Task: estimate the MGGAC result for YPt5 in Cm.
Answer: density of states within about 0.4 eV of the Fermi level 0.726 states/eV per atom

Q: What does DFT (PBEsol) give for S4 Sc6 Te1 in C2/m?
A: The density of states within about 0.4 eV of the Fermi level is 0.573 states/eV per atom.